Simulation summary

Calculations on a (110) slab of monoclinic NbScO4 (C2/c) (9.0 Å thin film) with TASK yield an ionization potential of 6.08 eV. With GGA-PBEsol, we obtain for the (110) surface of Ta2Nb2CrN5 (I4mm) (6.5 Å film) (remark: not the ground state; doubtful: the cell's symmetry or starting geometry may have kept it from a lower structure) a work function of 3.14 eV. Calculations on a (001) slab of cubic InPtSr (P213) (3.5 Å thin film) with HISS (remark: doubtful: it includes the strain energy of another functional's geometry) yield a surface energy of 0.79 J/m2. With HSEsol, we obtain for a (110) slab of orthorhombic NiIr3 (Pmmm) (6.5 Å thin film) a density of states within about 0.2 eV of the Fermi level of 0.918 states/eV per atom. With HSE, we obtain for the point defect Cd(Si) in tetragonal Zr2Si (I4/mcm) (x_Cd = 25%) a density of states within about 0.4 eV of the Fermi level of 0.529 states/eV per atom. Calculations on a (101) slab of tetragonal Ga3NbZr4 (I4/mcm) (7.0 Å thin film) with GGA-PBEsol yield a surface energy of 2.00 J/m2. With HSE, we obtain for Zn5Cd3S8 (Cm) (remark: doubtful: it includes the strain energy of another functional's geometry) an energy of mixing from ZnS and CdS in the P63mc structure of 17.17 meV/atom. Calculations on a (11-20) slab of hexagonal MoHfN2 (P-6m2) (8.8 Å thin film) with GGA-PBEsol yield a surface energy of 2.38 J/m2.